DFT results

| formula | symmetry | case | theory | remark | E$_f$ [eV] |
|---|---|---|---|---|---|
| MnAu$_{12}$Cu$_3$ intermetallic | No. 123 | neutral Au antisite on the Cu site (Au$_{\mathrm{Cu}}$) (site 2 of 2), 32-atom cell, from the pure elements | r2SCAN | - | 0.2 |
| calcium palladium silver antimonide (Ca$_2$Pd$_3$AgSb$_4$) | No. 115 | neutral Ca antisite on the Pd site (Ca$_{\mathrm{Pd}}$) (5-fold site), 30-atom cell, from the pure elements | LDA | doubtful: it includes the strain energy of another functional's geometry | 0.5 |
| C1 Hf5 N4 | No. 139 | neutral N vacancy (V$_{\mathrm{N}}$) (site 1 of 2), 50-atom cell, from the pure elements | PBEsol | - | 3.6 |
| ordered GaP$_{0.25}$As$_{0.75}$ | No. 156 | neutral P antisite on the Ga site (P$_{\mathrm{Ga}}$) (site 7 of 8), 48-atom cell, from the pure elements | PBEsol+D3(BJ) | doubtful: it includes the strain energy of another functional's geometry | 2.4 |
| As1 S2 | - | neutral As antisite on the S site (As$_{\mathrm{S}}$) (next to 1 S) in a sheet, 30-atom cell, S-rich | PBEsol | - | 1.2 |
| magnesium copper zinc phosphide (Mg$_3$Cu$_2$Zn$_2$P$_4$) | No. 164 | neutral Zn vacancy (V$_{\mathrm{Zn}}$), 33-atom cell, from the pure elements | r2SCAN | - | 0.7 |
| Ga2 N1 P1 | No. 115 | neutral Ga vacancy (V$_{\mathrm{Ga}}$) (next to 4 P), 32-atom cell, from the pure elements | PET-OMat-S (machine-learned potential) | - | 3.0 |
| Ti$_2$PtAl$_3$ intermetallic | No. 65 | neutral Pt vacancy (V$_{\mathrm{Pt}}$), 36-atom cell, from the pure elements | AM05 | doubtful: it includes the strain energy of another functional's geometry | 3.9 |
| Hf2Zr2NbS10 | P3m1 | neutral Hf vacancy (site 2 of 2), 45-atom cell, from the pure elements | MACE-MPA-0 (machine-learned potential) | doubtful: it includes the strain energy of another functional's geometry | 6.5 |
| TaW4N5 | Cm | neutral O interstitial, 30-atom cell, from the pure elements | BLYP | doubtful: it includes the strain energy of another functional's geometry | 4.5 |
| Y$_8$GaAl$_2$ intermetallic | No. 2 | neutral Y self-interstitial (Y$_{\mathrm{i}}$), 33-atom cell, from the pure elements | r2SCAN | - | 1.7 |
| Ba2TiSe4 | P21/m | neutral O interstitial, 28-atom cell, from the pure elements | r2SCAN+D3(BJ)-ATM | doubtful: it includes the strain energy of another functional's geometry | -1.3 |
| Sr$_2$MgGa$_3$Sn$_4$ intermetallic | No. 115 | neutral Sr antisite on the Sn site (Sr$_{\mathrm{Sn}}$) (site 2 of 3), 30-atom cell, from the pure elements | HSE06 | doubtful: it includes the strain energy of another functional's geometry | 0.2 |
| rubidium zinc phosphide (RbZn$_4$P$_3$) | No. 166 | neutral Zn vacancy (V$_{\mathrm{Zn}}$) (4-fold site), 32-atom cell, from the pure elements | r2SCAN | doubtful | 1.2 |
| sodium strontium indium bromide (NaSr$_2$InBr$_6$) | No. 146 | neutral Sr vacancy (V$_{\mathrm{Sr}}$) (site 2 of 2), 30-atom cell, from the pure elements | WC | doubtful: it includes the strain energy of another functional's geometry | 5.3 |
| Sc$_3$Pt$_2$Au intermetallic | No. 123 | neutral Pt vacancy (V$_{\mathrm{Pt}}$), 24-atom cell, from the pure elements | r2SCAN | - | 2.7 |
| As1 Ga1 S3 Se1 | No. 1 | neutral He interstitial (He$_{\mathrm{i}}$), 36-atom cell, from the pure elements | AM05 | doubtful: it includes the strain energy of another functional's geometry | 0.6 |
| Y$_4$PtAl$_3$ intermetallic | No. 25 | neutral Y vacancy (V$_{\mathrm{Y}}$) (next to 6 Al and 1 Pt), 32-atom cell, from the pure elements | r2SCAN | - | 2.8 |
| barium manganese iron arsenide (BaMnFeAs$_2$) | No. 119 | neutral Fe vacancy (V$_{\mathrm{Fe}}$), 25-atom cell, from the pure elements | r2SCAN+rVV10 | doubtful: it includes the strain energy of another functional's geometry | 0.0 |
| vanadium molybdenum nitride (V$_3$Mo$_5$N$_8$) | No. 164 | neutral vanadium antisite on the Mo site (site 2 of 3), 32-atom cell, from the pure elements | r2SCAN+SOC | - | -1.4 |
| K3TiTa2O9 | P-3m1 | neutral O vacancy (next to 2 Ta), 30-atom cell, from the pure elements | r2SCAN+D3(BJ) | - | 0.4 |
| barium ruthenium aluminum oxide (Ba$_2$RuAlO$_6$) | No. 166 | neutral Al vacancy (V$_{\mathrm{Al}}$) (site 2 of 2), 40-atom cell, from the pure elements | r2SCAN | not the ground state | 8.6 |
| tantalum tungsten molybdenum nitride (TaW$_4$MoN$_6$) | No. 156 | neutral N vacancy (V$_{\mathrm{N}}$) (site 3 of 6), 48-atom cell, from the pure elements | r2SCAN | - | 1.2 |
| lanthanum palladium oxide (LaPd$_2$O$_4$) | No. 88 | neutral O self-interstitial (O$_{\mathrm{i}}$), 28-atom cell, from the pure elements | SevenNet-l3i5 (machine-learned potential) | - | 1.2 |
| zirconium titanium vanadium nitride (Zr$_2$Ti$_2$VN$_5$) | No. 107 | neutral vanadium antisite on the Zr site (site 1 of 2), 50-atom cell, from the pure elements | r2SCAN | - | -0.2 |
| Cd2 S3 Se3 Zn4 | No. 6 | neutral S vacancy (V$_{\mathrm{S}}$) (site 2 of 3), 24-atom cell, from the pure elements | SevenNet-l3i5 (machine-learned potential) | - | 3.1 |
| ordered Hf$_{0.75}$Ti$_{0.25}$C | No. 47 | neutral Ti antisite on the Hf site (Ti$_{\mathrm{Hf}}$) (site 2 of 2), 32-atom cell, from the pure elements | r2SCAN | - | 0.5 |
| Pt5NiGeSi2 | Cm | neutral Pt vacancy (11-fold site), 27-atom cell, from the pure elements | r2SCAN | doubtful: it includes the strain energy of another functional's geometry | 0.4 |
| magnesium ruthenium hydride (Mg$_2$RuH$_6$) | No. 225 | neutral H vacancy (V$_{\mathrm{H}}$), 72-atom cell, from the pure elements | PBEsol | - | 1.5 |
| In3AlNP3 | Cm | neutral P vacancy (site 6 of 6), 48-atom cell, from the pure elements | HSE06 | doubtful: it includes the strain energy of another functional's geometry | 2.1 |
| Mo3Se3I | R-3 | neutral Se-on-I antisite, 28-atom cell, from the pure elements | PBEsol | - | 0.3 |
| ordered In$_{0.2}$Ga$_{0.8}$N | No. 44 | neutral H interstitial (H$_{\mathrm{i}}$), 30-atom cell, from the pure elements | r2SCAN+D4 | doubtful: it includes the strain energy of another functional's geometry | 2.4 |